DFT results

MACE-MPA-0 (machine-learned potential) predicts that BaAl2SnO6 (R32, #155) (remark: without LO-TO splitting) has a highest-frequency Γ mode without LO–TO splitting of 722 cm^-1. SevenNet-0 (machine-learned potential) gives Sr2ZrGeS6 (P-3m1) (remark: without LO-TO splitting) a highest-frequency Γ mode without LO–TO splitting of 365 cm^-1. rigid-ion Morse (force field) gives SnGeSi2O8 (Cmm2, #35) (remark: without LO-TO splitting) a highest-frequency Γ mode without LO–TO splitting of 985 cm^-1. LDA gives Sn2GeSi5 (P-42m, #111) (remark: without LO-TO splitting) a highest-frequency Γ mode without LO–TO splitting of 445 cm^-1.